Computed values

We ran r²SCAN+rVV10 on H on Se's site in GeAsSe [Pnna] and found that its unpaired-spin count for q = +1 is 0.0, its unpaired-spin count for q = 0 is 1, its unpaired-spin count for q = -1 is 0.0 and its H site-projected magnetic moment inside the PAW augmentation sphere, defect charge 0 is 0.00 μ_B.
We ran rev-vdW-DF2 on the band of the symmetric B-H stretch of BH2 bonded to Ge and Si (one mode per cell) at the reacting site after the step BH3(g) + H* → BH2* + H2(g) (at a surface Ge atom next to Si) on Si(001)-(2×1) surface covered with adsorbed hydrogen (2.4 nm² cell) (remark: the product may have lower forms) and found that its harmonic vibrational frequency is 2485 cm-1.
We ran PBEsol on Pt5Ga3 [Cmmm] (r2SCAN structure, axes c < a < b) (remark: the lattice has imaginary phonons at 295 K in one or more functionals) and found that its average carrier speed at the Fermi level is 6.55 ×10⁵ m/s.
We ran r²SCAN+rVV10 with PBEsol's Born charges and ε∞ on rutile TiO2 with 2 Lu_Ti and 1 V_O per 8-f.u. cell (lowest arrangement found, stress-free, space group Imm2, the ideal rutile cell's axes a ≤ b, single domain at 0 K and fixed strain) (remark: this method missed its lab check; undoped rutile TiO2 comes out much too soft) and found that its minimum principal static relative permittivity is 14.6, its second-largest principal static dielectric constant is 38.4 and its largest principal component of the total (electronic + ionic) static dielectric tensor is 47.4.